Computed values

According to DFT (r2SCAN), Mo<sub>2</sub>As<sub>2</sub>P (space group Imm2) has a volume per atom of 17.1 Å³ per atom. According to DFT-PBEsol, Zn<sub>2</sub>AuLa<sub>8</sub> (space group C2/m) has a volume per atom of 29.3 Å³ per atom. According to PET-OMat-S (machine-learned potential), GaNi<sub>2</sub>Y<sub>2</sub> (space group Immm) has a volume per atom of 18.6 Å³ per atom. At the MACE-MPA-0 (machine-learned potential) level, Al<sub>2</sub>Ag<sub>3</sub>Ni<sub>2</sub>Cu (space group Pmm2) shows a volume per atom of 14.5 Å³ per atom. At the r2SCAN+rVV10 level, Bi<sub>2</sub>CaO<sub>4</sub> (space group R-3m) shows a volume per atom of 18.2 Å³ per atom. According to DFT (r2SCAN), Cu2HgSiTe3S (space group Cm) has a volume per atom of 25.7 Å³ per atom. According to MACE-MPA-0 (machine-learned potential), SnAu<sub>2</sub>Ba<sub>2</sub>As (space group P-6m2) has a volume per atom of 30.5 Å³ per atom. At the DFT (r2SCAN) level, CsHg2GaSe4 (space group I222) shows a volume per atom of 33.0 Å³ per atom.